Computed values

## Hf6P3Se4S2 (space group No. 12)
rev-vdW-DF2 results
density of states within about 0.4 eV of the Fermi energy: 0.284 states/eV per atom
ΔE_mix vs. R-3m Hf2PSe2 and R-3m Hf2PS2: 0.750 meV/atom

## Yb2SnGe2 (space group No. 127), substitutional Zn impurity at the Ge site, 1/12 substitution
DFT-HSE06 results
remark: doubtful
density of states within about 0.4 eV of the Fermi energy: 0.349 states/eV per atom

## TiIr2In (space group I4/mmm), Hf substituting for Ti, 12.5% Hf
vdW-DF-cx results
density of states within about 0.4 eV of the Fermi energy: 0.308 states/eV per atom

## Mg6YAg4 (space group No. 187), substitutional Ca impurity at the Mg site (4-fold site), 1/18 substitution
DFT-PBEsol results
density of states within about 0.4 eV of the Fermi energy: 0.459 states/eV per atom

## Ca2Pt4AgGa3 (space group No. 115), neutral Pt vacancy (site 3 of 3), 40-atom simulation cell
DFT-PBEsol results
density of states within about 0.4 eV of the Fermi energy: 0.361 states/eV per atom

## Fe2CoPt (space group P-6m2), Al substituting for Pt, 11.1% Al
DFT-PBEsol results
density of states within about 0.4 eV of the Fermi energy: 1.164 states/eV per atom
spin polarization near the Fermi level: -46.73 %
total magnetization of the cell: 63.64 μ_B
maximum local spin moment: 2.645 μ_B

## Ge3Si11C2 (space group P1)
DFT-r2SCAN results
density of states within about 0.4 eV of the Fermi energy: 0.086 states/eV per atom

## Sr2Ga3Al5 (space group No. 21), substitutional Zn impurity at the Al site (site 2 of 4), 1/15 substitution
DFT-r2SCAN results
density of states within about 0.4 eV of the Fermi energy: 0.227 states/eV per atom

## Fe8Co7Ni (space group No. 69)
DFT-PBEsol results
density of states within about 0.4 eV of the Fermi energy: 0.932 states/eV per atom
spin polarization near the Fermi level: -66.00 %
maximum local spin moment: 2.732 μ_B

## Zr2S3 (space group No. 148), neutral H interstitial, 40-atom simulation cell
DFT-r2SCAN results
density of states within about 0.4 eV of the Fermi energy: 0.406 states/eV per atom

## Pt8PdAl2 (space group No. 2)
SOGGA results
density of states within about 0.4 eV of the Fermi energy: 0.735 states/eV per atom

## rocksalt InAs, substitutional Hf impurity at the In site, 1/16 substitution
HISS results
density of states within about 0.4 eV of the Fermi energy: 0.392 states/eV per atom

## NbW3S7Se (space group No. 8), substitutional Sb impurity at the S site (site 4 of 7), 1/14 substitution
HSE06+D3(BJ) results
density of states within about 0.4 eV of the Fermi energy: 0.194 states/eV per atom

## CaRu2Zn2B (space group No. 123)
DFT-HSE06 results
density of states within about 0.4 eV of the Fermi energy: 0.399 states/eV per atom

## La2Pd2Cu (space group Immm), neutral La vacancy, 40-atom cell
DFT-PBEsol results
density of states within about 0.4 eV of the Fermi energy: 0.728 states/eV per atom

## B2 TiCo (space group Pm-3m), Bi substituting for Co, 1 in 16
DFT-PBEsol results
density of states within about 0.4 eV of the Fermi energy: 1.140 states/eV per atom
spin polarization near the Fermi level: 4.36 %
maximum local spin moment: 0.885 μ_B

## MgSc3S (space group No. 221), substitutional Fe impurity at the Mg site, 1/8 substitution
DFT-HSE06 results
remark: doubtful
density of states within about 0.4 eV of the Fermi energy: 0.582 states/eV per atom

## NbMoO5 (space group No. 129), substitutional N impurity at the O site (next to 1 Nb), 1/20 substitution
DFT-r2SCAN results
density of states within about 0.4 eV of the Fermi energy: 0.272 states/eV per atom

## ZrCoPt2 (space group No. 123), neutral Co vacancy, 32-atom simulation cell
DFT-PBEsol results
density of states within about 0.4 eV of the Fermi energy: 0.586 states/eV per atom
spin polarization near the Fermi level: -49.60 %
total magnetization of the cell: 5.148 μ_B
maximum local spin moment: 0.857 μ_B

## LaZn3In (space group No. 12)
DFT-HSE06 results
density of states within about 0.4 eV of the Fermi energy: 0.372 states/eV per atom

## B11 TiAu (space group No. 129), substitutional Cu impurity at the Ti site, 1/16 substitution
vdW-DF-C09 results
density of states within about 0.4 eV of the Fermi energy: 0.710 states/eV per atom

## V3Cr5 (space group No. 229), neutral antisite vanadium on the Cr sublattice (next to 2 Cr and 6 V), 32-atom simulation cell
DFT-HSE06 results
density of states within about 0.4 eV of the Fermi energy: 0.619 states/eV per atom

## LaAl4 (space group No. 139), neutral Al vacancy (5-fold site), 25-atom simulation cell
BEEF-vdW results
density of states within about 0.4 eV of the Fermi energy: 0.485 states/eV per atom

## TaNbMoRh (space group No. 216), neutral antisite Mo on the Ta sublattice, 32-atom simulation cell
DFT-PBEsol results
density of states within about 0.4 eV of the Fermi energy: 0.862 states/eV per atom